When an isolated pair of neutral Y and Sn atoms (lowest electronic state found, head-on collision, by centre-of-mass energy) is calculated with scalar-relativistic Hartree-Fock (remark: not checked against measurements), the minimum approach distance at an energy of 1 eV is 2.347 angstrom, the minimum approach distance at an energy of 3 eV is 2.182 angstrom, the minimum approach distance at an energy of 10 eV is 1.858 angstrom, the minimum approach distance at an energy of 30 eV is 1.557 angstrom, the minimum approach distance at an energy of 100 eV is 1.225 angstrom and the minimum approach distance at an energy of 300 eV is 0.946 angstrom.

We ran scalar-relativistic CCSD(T) on the Ni–Tc pair (neutral atoms, isolated) (head-on approach along the lowest potential curve found, at the stated c.m. energy) (remark: not checked against measurements) and found that its minimum approach distance at an energy of 1000 eV is 0.603 angstrom and its minimum approach distance at an energy of 3000 eV is 0.4268 angstrom.